DFT results

compound; space group; theory; remark; phonon-limited resistivity at 300 K [μΩ cm]
tetragonal AgCuSc; I4mm; DFT-r2SCAN; -; 11
monoclinic C₄HfMoTi₂; P2/m; DFT-PBEsol; -; 35
hexagonal Sc₃Y; P6₃/mmc; DFT-r2SCAN; doubtful; 76
tetragonal Hf₂MoPd; P4/mmm; DFT-PBEsol; -; 17
cubic CuNi₄Ta; F4̄3m; DFT-r2SCAN; -; 31
Ca2AlSi; Amm2; DFT-r2SCAN; -; 35
hexagonal BIr₂; P6₃/mmc; DFT-PBEsol; -; 11
orthorhombic AlBa₂Si; Amm2; DFT-r2SCAN; doubtful; 209